Computed values

Formula & Space group & System & Theory & Remark & E$_{surf}$ [J m-2] \\
\hline
Al$_3$AsSb$_2$ & P6$_3$mc, No. 186 & (10$\bar{1}$0)-oriented surface, 3.7 Å film & HSEsol & doubtful: it includes the strain energy of another functional's geometry & 0.54 \\
YCuS$_2$ & Pnma, No. 62 & (100)-oriented surface, 13.3 Å film & DFT-r2SCAN & - & 0.62 \\
LaPdGaAl$_2$ & Imm2, No. 44 & (100)-oriented surface, 8.6 Å film & DFT-r2SCAN & - & 1.26 \\
Ni$_2$AgSn & Ama2, No. 40 & (100)-oriented surface, 8.8 Å film & PET-MAD-S 1.6 (machine-learned potential) & - & 1.06 \\
Ti$_2$Fe & I4/mmm, No. 139 & (110)-oriented surface, 12.5 Å film & DFT-r2SCAN & - & 2.11 \\
TiAuCuIn & F$\bar{4}$3m, No. 216 & (110)-oriented surface, 9.0 Å film & DFT-r2SCAN & - & 1.22 \\
ZrAuIn & P6$_3$/mmc, No. 194 & (11$\bar{2}$0)-oriented surface, 4.8 Å film & DFT-PBEsol & - & 1.40 \\
Hf$_2$TiCrN$_4$ & I$\bar{4}$m2, No. 119 & (100)-oriented surface, 8.8 Å film & DFT-r2SCAN & - & 1.31 \\